Computed values

With r2SCAN meta-GGA, we obtain for He in an interstitial position (He_i) in B2 MnNi a binding energy of a single interstitial He atom of -4.55 eV, a volume change on inserting one He atom of 8.3 Å3 and a ΔM_tot of the cell on adding one He atom of -1.42 μB.